{"compound": "(La, P)-codoped t-HfO₂ (P42/nmc) with dopants on 9.38% and 9.38% of cation sites, respectively", "system": "no applied stress, one SQS realization with cell contents Hf₂₆La₃P₃O₆₄", "method": "DFT (LDA)", "remark": "the same calculation in r2SCAN+rVV10 missed its lab check; the tetragonal cell is distorted, and is tetragonal only on average", "energy relative to the m-phase [meV per formula unit]": -111.3}